Simulation summary

At the rev-vdW-DF2//r²SCAN+rVV10 level, the reaction [C4H9O3P]H* + RuCp2 → [C4H9O3P]Ru(C5H5)* + CpH (RuCp2 = bis(cyclopentadienyl)ruthenium) at a full inhibitor layer of butylphosphonic acid (bound by BuPO3H2 → PC4H10O3* + ½ H2; 5.4 per nm²) on clean (111) surface of copper (1.48 nm² cell) (remark: not checked against measurements; from a constrained structure, not a true saddle) shows a transition-state energy (relative to the separated reactants) of 5.84 eV and an activation barrier (from the adsorbed state) of 6.23 eV.
According to rev-vdW-DF2//r²SCAN+rVV10, the reaction Mo(C6H6)2 → C12H11Mo* + H* (by C-H scission) at a full inhibitor layer of butanethiol (bound by BuSH → C4H9* + S* + ½ H2; 2.7 per nm²), less one molecule per cell, on clean (110) surface of tungsten (1.48 nm² cell) (remark: not checked against measurements; a higher saddle may lie on the way; a spectator ligand has slipped on or left its metal; a structure isn't fully relaxed; an unconfirmed saddle; the inhibitors move aside, over an unknown barrier) has a transition-state energy (relative to the separated reactants) of -1.85 eV and a shift of the transition-state energy by the inhibitor (inhibited less uninhibited surface, each at its best site) of 1.34 eV.
According to optB88-vdW//r²SCAN+rVV10, the reaction [C2H3O2]* + Hf(NMe2)4 → NMe2* + [C2H3O2]Hf(NMe2)3 (Hf(NMe2)4 = tetrakis(dimethylamido)hafnium) at a full inhibitor layer of acetic acid (bound by AcOH + NH2* → C2H3O2* + NH3; 4.3 per nm²) on amorphous Si3N4 with 4.3 NH2 and 4.3 NH per nm² (1.16 nm² cell) (remark: not checked against measurements; an unconfirmed saddle; its edge-sharing tetrahedra may be unusually reactive; one patch of a glass that a learned potential made; the slab has a lower form) has a transition-state energy (relative to the separated reactants) of 0.65 eV and an activation barrier (from the adsorbed state) of 1.74 eV.
According to HSE06-D3(BJ)//r²SCAN+rVV10, the reaction RuCpEt(CO)2 → Ru(C5H5)Et(CO)* + CO (RuCpEt(CO)2 = dicarbonyl(cyclopentadienyl)(ethyl)ruthenium) at a full inhibitor layer of (dimethylamino)trimethylsilane (bound by SiMe3(NMe2) + H* → SiC3H9* + C2H7N; 2.8 per nm²), less one molecule per cell, on amorphous SiO2 surface bearing 4.1 OH groups per nm² (1.45 nm² cell) (remark: not checked against measurements; one patch of a glass that a learned potential made; the slab has a lower form) has a transition-state energy (relative to the separated reactants) of 1.72 eV, an activation barrier (from the adsorbed state) of 2.53 eV, a shift of the transition-state energy by the inhibitor (inhibited less uninhibited surface, each at its best site) of 0.42 eV, a reaction energy (from the separated reactants to the adsorbed products) of 1.37 eV and a reaction energy (from the separated reactants to the separated products) of 1.58 eV.
According to optB88-vdW//r²SCAN+rVV10, the reaction HfCpCl3 → C5H4Cl3Hf* + H* (by C-H scission; HfCpCl3 = trichloro(cyclopentadienyl)hafnium) at a full inhibitor layer of bis(dimethylamino)dimethylsilane (bound by SiMe2(NMe2)2 → SiC6H17N2* + ½ H2; 1.9 per nm²) on clean (0001) surface of ruthenium (1.57 nm² cell) (remark: not checked against measurements; the inhibitors move aside, over an unknown barrier) has a transition-state energy (relative to the separated reactants) of 0.81 eV, an activation barrier (from the adsorbed state) of 1.55 eV, a shift of the transition-state energy by the inhibitor (inhibited less uninhibited surface, each at its best site) of 2.54 eV and a reaction energy (from the separated reactants to the adsorbed products) of -0.50 eV.
At the HSE06-D3(BJ)//r²SCAN+rVV10 level, the reaction O-H* + HfCpCl3 → O-HfCl3* + CpH (HfCpCl3 = trichloro(cyclopentadienyl)hafnium) at a full inhibitor layer of (dimethylamino)trimethylsilane (bound by SiMe3(NMe2) + H* → SiC3H9* + C2H7N; 2.5 per nm²), less one molecule per cell, on amorphous HfO2 surface bearing 6.7 OH groups per nm² (1.19 nm² cell) (remark: not checked against measurements; one patch of a glass that a learned potential made) shows a transition-state energy (relative to the separated reactants) of -0.28 eV, an activation barrier (from the adsorbed state) of 1.23 eV, a shift of the transition-state energy by the inhibitor (inhibited less uninhibited surface, each at its best site) of 1.03 eV, a reaction energy (from the separated reactants to the adsorbed products) of -0.71 eV and a reaction energy (from the separated reactants to the separated products) of -0.64 eV.
At the r²SCAN+rVV10 level, the reaction O-H* + Hf(NMe2)4 → O-Hf(NMe2)3* + HNMe2 (Hf(NMe2)4 = tetrakis(dimethylamido)hafnium) at a full inhibitor layer of ethanol (bound by EtOH + OH* → C2H5O* + H2O; 5.4 per nm²), less one molecule per cell, on amorphous Al2O3 surface bearing 7.2 OH groups per nm² (1.11 nm² cell) (remark: not checked against measurements; from a constrained structure, not a true saddle; one patch of a glass that a learned potential made; the slab has a lower form) shows a transition-state energy (relative to the separated reactants) of 0.59 eV and an activation barrier (from the adsorbed state) of 1.46 eV.
According to r²SCAN+rVV10, the reaction [C2H3O2]* + Ru(tmm)(CO)3 → [C2H3O2]Ru(tmm)(CO)2* + CO (Ru(tmm)(CO)3 = tricarbonyl(trimethylenemethane)ruthenium) at a full inhibitor layer of acetic acid (bound by AcOH + OH* → C2H3O2* + H2O; 3.9 per nm²) on amorphous Ta2O5 with 4.7 OH per nm² (1.27 nm² cell) (remark: not checked against measurements; from a constrained structure, not a true saddle; one patch of a glass that a learned potential made; the slab has a lower form) has a transition-state energy (relative to the separated reactants) of 1.13 eV and an activation barrier (from the adsorbed state) of 2.01 eV.
At the r²SCAN+rVV10 level, the reaction MoCl5 → MoCl4* + Cl* at a full inhibitor layer of trimethoxy(phenyl)silane (bound by SiPh(OMe)3 → SiC8H11O2* + CH3O*; 1.1 per nm²), less one molecule per cell, on pristine (100) surface of TiN (1.78 nm² cell) (remark: not checked against measurements) shows a transition-state energy (relative to the separated reactants) of -6.28 eV, an activation barrier (from the adsorbed state) of 0.87 eV, a shift of the transition-state energy by the inhibitor (inhibited less uninhibited surface, each at its best site) of -0.65 eV and a reaction energy (from the separated reactants to the adsorbed products) of -7.28 eV.